DFT results

r²SCAN gives a random alloy of Ru0.5Re0.5 (P63/mmc) an E_form of -0.1 eV atom⁻¹.
r²SCAN gives the (001) surface of RuIn3 (P42/mnm) (ending in RuIn over In) a vacuum work function of 4.2 eV.
r²SCAN predicts that a random alloy of ZnSi0.75Sn0.25P2 (I-42d) has a cell volume per atom of 20 A^3/atom.
r2SCAN with HSE06 band edges gives an O-site vacancy in Bi25VO40 (C2) (Wyckoff 4c, x = 0.14, y = 0.89, z = 0.99, in the chemical potential limit that most favors the defect) (remark: further charges may be stable) an E_f(q = +2, E_F = E_VBM) of -3.91 eV and an E_f(q = 0, E_F = E_VBM) of 1.32 eV.
HSE gives the (010) surface of La5Gd3O12 (P1) (ending in GdO3 over La, from the bulk band edges) an ionization potential of 5.2 eV.
r2SCAN with HSE06 band edges predicts that P on the Si site in SrSi7P10 (P1) (site 1a: 0.67 0.38 0.17) (remark: further charges may be stable) has a 0–0 transition energy for hole capture starting from charge state -1 of 1.10 eV, a Franck-Condon shift d_FC for capture of a hole by a center of charge -1 of 0.29 eV, a mean phonon energy of the q → q + 1 hole-capture transition with q = -1 of 30 meV, a lower bound on the HR factor for hole capture at charge -1 of 9.4, a classical barrier ΔE_b for non-radiative hole capture in the -1 charge state of 0.58 eV and an emission maximum assuming radiative hole capture by a center of charge -1 of 0.81 eV.
r²SCAN gives the LaAu2Si2 (0 0 1) surface (I4/mmm) (outermost layer half a layer of La, subsurface Si) a surface energy per unit area of 1.5 J/m2.
r²SCAN gives the (1 1 0) face of Ba5Ru2O9(O2) (C2/c) (outermost layer Ba (out of Ba3Ru2), subsurface O, half a layer of O, 2 O, Ba2Ru2 (out of Ba3Ru2) and 2 O, from the bulk band edges) an electron affinity χ of 1.9 eV.